Cu₄BiP₁₀ [R3m] by r²SCAN => mean Bader basin volume (Cu) 15.2 Å³, mean Bader basin volume (Bi) 27.0 Å³, mean Bader basin volume (P) 18.8 Å³
Ba₃SrGa [P4₂/mnm] by r²SCAN => mean Bader basin volume (Ba) 50.6 Å³, mean Bader basin volume (Sr) 55.1 Å³, mean Bader basin volume (Ga) 46.0 Å³
AgNi(O₂)₂ [P1̄] by r²SCAN+U => mean Bader basin volume (Ag) 15.2 Å³, mean Bader basin volume (Ni) 9.1 Å³, mean Bader basin volume (O) 10.0 Å³
Tm₅Mg₂₄ [I4̄3m] by r²SCAN => mean Bader basin volume (Tm) 24.9 Å³, mean Bader basin volume (Mg) 20.2 Å³
La₄Pd₁₂Cu [Im3̄m] by r²SCAN => mean Bader basin volume (La) 19.0 Å³, mean Bader basin volume (Pd) 18.8 Å³, mean Bader basin volume (Cu) 12.6 Å³
Ag2Au9Sb [P4/mmm] by r²SCAN => mean Bader basin volume (Ag) 15.2 Å³, mean Bader basin volume (Au) 18.6 Å³, mean Bader basin volume (Sb) 19.2 Å³
BaSc₂Pt₂ [I4/mmm] by r²SCAN => mean Bader basin volume (Ba) 26.8 Å³, mean Bader basin volume (Sc) 12.5 Å³, mean Bader basin volume (Pt) 35.2 Å³
ZnIn2Cl2F2 [C2/m] by r²SCAN+rVV10 => mean Bader basin volume (Zn) 9.5 Å³, mean Bader basin volume (In) 27.5 Å³, mean Bader basin volume (Cl) 27.9 Å³, mean Bader basin volume (F) 13.0 Å³